{"formula": "PdAu3Cu4Sn4", "sg": "I4mm", "xc": "OFR2", "remark": "doubtful: it includes the strain energy of another functional's geometry", "energy of mixing from PdCuSn and AuCuSn in the P4/nmm structure [meV/atom]": 1.208}